We ran LAK on r²SCAN geometries on an In atom (bonded to 6 O; 3.12 Å from the defect) at interstitial H (charge -1; as a hydroxyl; nearest metals Zn at 2.2 Å, Zn at 2.4 Å, In at 2.8 Å, Ga at 2.9 Å and Zn at 3.1 Å) in amorphous InGaZnO$_{4}$ (remark: such values missed their lab check, which had only other elements; a learned potential made the glass; metals trap two of the electrons, and in HSE06 such forms are almost never as stable as charge +1; includes a lasting rearrangement of the glass) and found that its C_Q(¹¹⁵In) is 211 MHz.